We ran DFT (PBEsol) on a neutral B interstitial in Mg3RhAl3Si2 (P31m) (54-atom cell, from the pure elements) and found that its formation energy E_f is 0.8 eV.
When a neutral missing Ba atom in trigonal KBaSb (P31m) (27-atom cell, μ_i = μ_i(pure element)) is calculated with DFT-LDA (remark: doubtful: it includes the strain energy of another functional's geometry), the formation energy E_f is 2.9 eV.